Crystal; Space group; System; Theory; Work function φ [eV]; experimental value
(101) Nb₃B₂ surface; #127; 5.8 Å thin film; r²SCAN; 3.7; Nb3B2 (P4/mbm): work function = 3.37 eV (298 K)